Within r2SCAN meta-GGA, Ta2HfC2Si (space group I4mm) (on the lattice of Ta2NbC2Si) is found to have a minimum optical phonon frequency ω_min at the Γ point (imaginary modes negative) of 85.88 cm-1.
Within HSE06 hybrid DFT, LiAg4Br5 (space group I4/m) is found to have an E_form of -0.75 eV/atom.
Within optB88-vdW, LuH2I (space group R-3m) is found to have an E_form of -1.04 eV/atom.
Ga3ScO6 (space group R-3) was studied in r2SCAN meta-GGA, where its static dielectric constant equals 46.3.